Task: estimate the HSE06 result for Ge4S3SnTe2 (R3m, no. 160) (+2.4% biaxial strain in the (0001) plane).
Answer: calculated lowest direct band-gap energy E_dir 0.874 eV

Q: What does PBEsol give for C2CuK2O6 (Fdd2, no. 43) (remark: doubtful)?
A: The directionally averaged hole effective mass (harmonic mean) is 6.414 m_0.

Task: estimate the r²SCAN result for NiHgC6N6 (Fm-3m).
Answer: CBM effective mass 1.50 m_0

Task: estimate the LDA result for AgNa2Se4V (I-42m, no. 121) (on the lattice of KNa2VSe4).
Answer: directionally averaged hole effective mass (harmonic mean) 0.606 m_0